Simulation summary

- CuCoO2 (P63/mmc): r2SCAN formation energy -1.11 eV per atom